Computed values

Calculations on La4SiBi2 [I-42d] with r2SCAN meta-GGA yield a θCW of 182 K. With r2SCAN+U, we obtain for CaLa7Mn8O24 [P4/mmm] an energy above the convex hull of 18 meV per atom, a Fermi-level density of states of 0.09 per eV per atom, a band value of the electronic specific heat coefficient of 8.8 mJ/(mol K²) and a mass density of 6.43 g cm⁻³. Calculations on CaAg6F12 [P-1] with r2SCAN meta-GGA yield a conduction-band effective mass at 9° from [1−11] of 7.4 m0, a conduction-band effective mass at 23° from [011] of 11 m0 and a conduction-band effective mass at 17° from [110] of 30 m0. With r2SCAN meta-GGA, we obtain for Ca10(PO4)6Se [P-3] (300 K) an a-axis lattice thermal conductivity of 1.3 W/(m·K), a phonon thermal conductivity along b of 1.3 W/(m·K) and a κ_lat (c axis) of 1.7 W/(m·K). With r2SCAN with HSE06 band edges, we obtain for La on the Ba site in BaMgO2 [Cmcm] (growth conditions most conducive to defect formation) (remark: further charges may be stable) a formation energy (EF = Eg/2) of -0.74 eV. With r2SCAN+U, we obtain for MgFeP4O12 [C2/c] (300 K) a κL of 2.6 W/(m·K), a lattice thermal conductivity κ_pure of isotopically pure material of 2.6 W/(m·K), a lattice contribution to the thermal conductivity with 100 nm grains of 2.1 W/(m·K), a lattice component of thermal diffusivity of 1.2 mm²/s and a heat-capacity-weighted anharmonic phonon linewidth as a percentage of frequency of 1.9. With r2SCAN+U+rVV10 shifted to the HSE06 gap, we obtain for Fr2CuMnCl6 [I4/mmm] an absorption coefficient at 589 nm from direct transitions of 14 per μm. With r2SCAN meta-GGA, we obtain for recoil-free γ-ray resonance absorption by gold-197 in RuAuAl2 [P4/mmm] an Au Mössbauer ΔEQ of -2.30 mm/s, an electric field gradient Vzz at Au of -21.7 ×10²¹ V/m² and an asymmetry parameter of the electric field gradient at Au of 0.00. With r2SCAN meta-GGA, we obtain for recoil-free γ-ray resonance absorption by gold-197 in Pd12Pt5Au [C2/m] an Au Mössbauer ΔEQ of 0.08 mm/s, an electric field gradient Vzz at Au of 0.76 ×10²¹ V/m² and an asymmetry parameter of the electric field gradient at Au of 0.25. Calculations on the Cu interstitial in Sc2O3 glass (average over sites) with r2SCAN meta-GGA (remark: the same calculation in HSE06 failed its lab check; a learned potential made the glass) yield an E(2+/3+) - E_VBM of 0.57 eV and an E(+/3+) - E_VBM of 1.02 eV. Calculations on recoil-free γ-ray resonance absorption by iridium-193 in LiIr(SO4)2 [C2/m] with r2SCAN meta-GGA yield an Ir Mössbauer ΔEQ of 0.90 mm/s, an electric field gradient Vzz at Ir of 5.29 ×10²¹ V/m² and an asymmetry parameter of the electric field gradient at Ir of 0.82. With r2SCAN+rVV10, we obtain for Pd(111) on TiO2(100) (rutile structure) (remark: this method failed a lab check: a work of adhesion's change between two substrates) an interfacial work of separation of 0.88 J m⁻², a Wad (capped at 2γ_metal) of 0.88 J m⁻² and a contact angle θ of 122 °. With r2SCAN meta-GGA, we obtain for Ho3Ga5O12 garnet (300 K) a median phonon MFP for thermal transport of 160 nm, a median group velocity of heat-carrying phonons of 3.3 km/s and a median lifetime of the phonons responsible for heat conduction of 35 ps. Calculations on Pd9PtSb2 [P4/mmm] with r2SCAN meta-GGA yield an electric field gradient Vzz at Pt of -8.97 ×10²¹ V/m² and an asymmetry parameter of the electric field gradient at Pt of 0.00. With r2SCAN+SOC, we obtain for CrSnVO6 [P42nm] a magnetic anisotropy constant K of -0.020 MJ/m³ and a magnetic anisotropy energy (MAE) of -0.012 meV per magnetic atom. With r2SCAN+SOC, we obtain for TiPdP [P-62m] a Ti orbital moment for magnetization along the c axis of 0.002 μB and a Ti orbital magnetic moment (spin quantization axis along a) of 0.002 μB. With HSE06+SOC, we obtain for CB electrons in Cu2SnO3 [Imm2] a thermoelectric power (TEP) at 600 K with doping of 1e+18 per cubic centimetre of -18 uV/K, a thermoelectric power (TEP) at 600 K with doping of 1e+19 per cubic centimetre of -20 uV/K, a thermoelectric power (TEP) at 600 K with doping of 1e+20 per cubic centimetre of -37 uV/K and a thermoelectric power (TEP) at 600 K with doping of 1e+21 per cubic centimetre of -33 uV/K. Calculations on a F interstitial in AlF3 [Cmcm] with r2SCAN with HSE06 band edges yield an E(0/+) - E_VBM of 0.65 eV. With r2SCAN meta-GGA, we obtain for TaRuPdPt [Pmmm] an electric field gradient Vzz at Pt of 8.27 ×10²¹ V/m² and an asymmetry parameter of the electric field gradient at Pt of 0.24. With HSE06+SOC, we obtain for Ba2ZnBiP [P21/m] a Seebeck coefficient at zero doping and T = 300 K of 561 uV/K. With r2SCAN meta-GGA, we obtain for the 197Au Mössbauer spectrum of Ba2PtAuIn4 [Amm2] an Au Mössbauer ΔEQ of 1.30 mm/s, an electric field gradient Vzz at Au of 12.1 ×10²¹ V/m² and an asymmetry parameter of the electric field gradient at Au of 0.27. With r2SCAN+rVV10 with HSE06 band edges, we obtain for orthorhombic Y4C5(010) on a hexagonal GaN(0001)A substrate (remark: this method failed a lab check: a barrier's change between two metals on one substrate) a barrier height ΦBn of 1.23 eV and a barrier height ΦBp of 1.97 eV. With r2SCAN meta-GGA, we obtain for VCo2Rh [P4/mmm] a θCW of -750 K, a spin stiffness D of 1570 meV Å² and a micromagnetic exchange constant of 24 pJ/m. Calculations on Mg3Zr2Pt2 [R-3m] with r2SCAN meta-GGA yield an electric field gradient Vzz at Pt of 9.96 ×10²¹ V/m² and an asymmetry parameter of the electric field gradient at Pt of 0.00.